Computed values

[HSE06] Sn4SSe2Te (space group R3m): ΔH_f = -0.34 eV atom⁻¹
[PET-OMat-S (machine-learned potential)] Au1 In1 Pd2 (space group P4/mmm): ΔH_f = -0.44 eV atom⁻¹
[PBEsol] Cd1 Co1 Fe14 (space group Cmmm): electronic density of states near the Fermi level (within about 0.4 eV) = 0.931 states/eV per atom, spin polarisation near the Fermi level = 12.16 %, highest spin moment of any atom = 2.376 Bohr magnetons
[TPSS] Fe4 Hg1 Ta1 (space group F-43m), with the lattice vectors of TaFe4Zn: magnetic moment = 1.04 μB per atom